With DFT-PBE, we obtain for MnFe2Pt2Ni7 (Pmmm, no. 47) (+1% uniaxial strain along [001]) a calculated energy gap of 0.00 eV.
Calculations on RuCuTi2 (P4/mmm, no. 123) (on the lattice of RuCuAl2) with DFT-PBEsol yield a basal-plane resistivity scaling figure of merit (ρ_0λ) of 9.823 10⁻¹⁶ Ω m² and a ρ_0 × λ (∥ c) of 7.279 10⁻¹⁶ Ω m².
With PBE+U, we obtain for TaNb3V4O20 (Pm, no. 6) a V/N of 17.3 Å³/atom.
With DFT-PBEsol, we obtain for Nb2CN (P3m1, no. 156) (+3% biaxial strain in the (0001) plane, other dimensions held) a ⟨d_NN⟩ of 2.056 Å, a distance from niobium to the closest atom in its first coordination shell of 2.054 Å and a longest Nb bond length in the first coordination shell of 2.115 Å.